c-Si, cobalt interstitial, charge 0, spin 1/2, about D3d symmetry, nucleus: Si with 1 Co at 2.33 Å and 4 Si at 2.33 to 2.43 Å, 2.33 Å from the atom with the most spin, mean of 6 alike
functional: HSE06
remark: not HSE06's ground state; the isotropic part lacks core polarization
smallest-magnitude principal value of the ²⁹Si hyperfine tensor: 12.3 MHz
²⁹Si principal hyperfine coupling constant (intermediate in magnitude): 13.8 MHz
largest-magnitude principal value of the ²⁹Si hyperfine tensor: 13.9 MHz

α-quartz SiO<sub>2</sub> (P3<sub>2</sub>21, #154), lithium interstitial adjacent to magnesium at the silicon position, charge +1, spin 1, about C2 symmetry, nucleus: Si with 4 O at 1.60 to 1.63 Å, 3.69 Å from the atom with the most spin, mean of 2 alike
functional: HSE06
remark: the ground state is unsure; the isotropic part lacks core polarization
smallest-magnitude principal value of the ²⁹Si hyperfine tensor: 1.16 MHz
²⁹Si principal hyperfine coupling constant (intermediate in magnitude): 1.73 MHz
largest-magnitude principal value of the ²⁹Si hyperfine tensor: 1.81 MHz

4H-SiC, scandium at the silicon position adjacent to a carbon antisite on the silicon site, 4H polytype, charge 0, spin 1/2, on the hexagonal site of Si and the quasi-cubic site of Si, about Cs symmetry, nucleus: Si with 4 C at 1.84 to 1.88 Å, 1.86 Å from the atom with the most spin, mean of 2 alike
functional: HSE06
remark: the isotropic part lacks core polarization
smallest-magnitude principal value of the ²⁹Si hyperfine tensor: 28.0 MHz
²⁹Si principal hyperfine coupling constant (intermediate in magnitude): 28.9 MHz
largest-magnitude principal value of the ²⁹Si hyperfine tensor: 30.5 MHz

β-Si<sub>3</sub>N<sub>4</sub> (P6<sub>3</sub>/m, #176), mercury at the silicon position, charge +1, spin 3/2, about C1 symmetry, nucleus: Si with 4 N at 1.71 to 1.75 Å, 4.2 Å from the atom with the most spin, mean of 2 alike
functional: HSE06
remark: the ground state is unsure; the isotropic part lacks core polarization
smallest-magnitude principal value of the ²⁹Si hyperfine tensor: 8.49 MHz
²⁹Si principal hyperfine coupling constant (intermediate in magnitude): 8.73 MHz
largest-magnitude principal value of the ²⁹Si hyperfine tensor: 9.06 MHz